First-principles data

When the La2Mg4CoCu(100) surface [Amm2] (terminated by half a layer of LaCo over Mg) is calculated with DFT (r2SCAN), the moment within spheres of topmost atoms (Co) is 0.03 μB. We ran DFT (r2SCAN) on the Rb2Pt3US6(010) surface [Fmmm] (terminated by half a layer of Rb over Rb) and found that its moment within spheres of topmost atoms (U) is 1.84 μB. When the CaCr(PO4)2(11-2) surface [C2/m] (terminated by O over O) is calculated with DFT (r2SCAN), the moment within spheres of topmost atoms (Cr) is 1.65 μB. When the (001) surface of monoclinic FeNbO4 [P2/c] (ending in 2 O over FeNb) is calculated with r2SCAN+U, the moment within spheres of topmost atoms (Fe) is 3.89 μB. We ran DFT (r2SCAN) on the CuCdF4(112) surface [I4/mcm] (terminated by F over 2 F) and found that its moment within spheres of topmost atoms (Cu) is 0.75 μB. We ran r2SCAN+rVV10 on the BaMnBiF(101) surface [P4/nmm] (terminated by Ba over MnF) and found that its moment within spheres of topmost atoms (Mn) is 4.29 μB. When the Rb2CrF5(101) surface [Pnma] (terminated by Rb over 2 F) is calculated with r2SCAN+U, the moment within spheres of topmost atoms (Cr) is 2.34 μB. When the MnTiSb2O8(100) surface [Cmmm] (terminated by 2 O over MnTiSb2O4) is calculated with r2SCAN+U, the moment within spheres of topmost atoms (Mn) is 3.35 μB. We ran r2SCAN+U on the Ni9O10(1-11) surface [P-1] (terminated by O over Ni, O, Ni, O and Ni) and found that its moment within spheres of topmost atoms (Ni) is 1.53 μB. When the hcp Gd(0001) surface (terminated by Gd over Gd) is calculated with DFT (r2SCAN), the moment within spheres of topmost atoms (Gd) is 7.83 μB. When the GaCr(BO3)2(01-12) surface [R-3] (terminated by half a layer of O over half a layer of B2O2, half a layer of O and GaCr) is calculated with r2SCAN+U, the moment within spheres of topmost atoms (Cr) is 2.38 μB. We ran DFT (r2SCAN) on the (110) surface of Ni5O6 [C2/m] (ending in O over Ni) and found that its moment within spheres of topmost atoms (Ni) is 1.35 μB.